formula  symmetry  functional  remark  hole mass (harmonic mean over directions) [m_e]
Cs2AuCuSe2  C2/m  DFT-r2SCAN  doubtful  0.462